Computed values

1. InAlCu₂O₄ (#166): r2SCAN meta-GGA energy of formation -1.7 eV/atom
2. AuNaCaGeS₄ (#5): sX-LDA theoretical band gap 2.4 eV